When ZrIrCuAl (space group F-43m) is calculated with SCAN, the theoretical VBM–CBM gap is 0.00 eV. We ran MS0 on RaVSeO6 (space group P312) (6 GPa) and found that its DOS near EF (about ±0.2 eV) is 0.220 states/eV per atom. We ran PBEsol+DMFT on W6CoMn2Ni3 (space group P4mm) and found that its maximum PM-phase persistent d-shell moment is 1.585 Bohr magnetons, its largest unscreened (instantaneous) d-shell local moment is 2.472 Bohr magnetons and its quasiparticle mass enhancement factor m*/mb is 2.150. When Ta3MoSe8 (space group Imm2) (-0.5% [100] uniaxial strain) is calculated with r2SCAN+D3(BJ), the DOS near EF (about ±0.4 eV) is 0.556 states/eV per atom, the energy difference ΔE with respect to the unstrained lattice is 0.288 meV atom⁻¹ and the uniaxial stress (tension positive) is -0.787 GPa. When Ag4Au5Cu (space group P2/m) is calculated with HSE06, the average volume per atom is 17.0 A^3/atom. We ran r2SCAN on PbGe11 (space group C222) and found that its enthalpy of formation is 0.07 eV/atom. We ran r2SCAN on TiPdSi (space group P63mc) and found that its enthalpy of formation is -0.76 eV/atom. We ran HSE06+D3 on C52H32N6 (space group P-1) and found that its theoretical VBM–CBM gap is 2.36 eV. We ran r2SCAN+rVV10 on Ti2MnIr2PdAl2 (space group P-4m2) and found that its DOS near EF (about ±0.2 eV) is 0.293 states/eV per atom. When Ti2NiAs (space group P21/m) is calculated with r2SCAN, the average volume per atom is 14.9 A^3/atom. We ran SG4 on antimony triselenide (space group R-3m) (2 GPa) (remark: doubtful) and found that its DOS near EF (about ±0.2 eV) is 0.423 states/eV per atom. When Pd6Ag2B (space group Fm-3m) is calculated with PBEsol, the B0 is 176 GPa.